Ga2AlAs3 (Imm2), -1% biaxial strain in the (001) plane; DFT-LDA; energy relative to the unstrained cell: 1.694 meV/atom; mean in-plane stress, positive in tension: -1.237 GPa